Simulation summary

## a free-standing (010) film of 6 cation layers cut from polar orthorhombic (Pca21) Hf0.5Zr0.5O2, polar axis c, Hf and Zr in alternate planes, at -1.5% biaxial strain, bare
one-shot HSE06 on r2SCAN+rVV10 orbitals and geometries results
remark: not checked against measurements; the k-mesh can miss a band edge
bulk-referenced electron affinity (average of the two surfaces): 2.52 eV

## M-phase (P21/c) HfO₂ (011) film with 8 layers of metal ions and vacuum on both sides, O adatoms bound as peroxide, 1 per 37 Å² on each surface
one-shot HSE06 on r2SCAN+rVV10 orbitals and geometries results
remark: not checked against measurements; the k-mesh can miss a band edge
bulk-referenced electron affinity (average of the two surfaces): 2.67 eV

## M-phase (P21/c) ZrO₂ (110) film with 8 layers of metal ions and vacuum on both sides, 1 HCl adsorbed on each surface per 39 Å² cell
one-shot HSE06 on r2SCAN+rVV10 orbitals and geometries results
remark: not checked against measurements; sensitive to the arrangement of H; the k-mesh can miss a band edge
bulk-referenced electron affinity (average of the two surfaces): 3.56 eV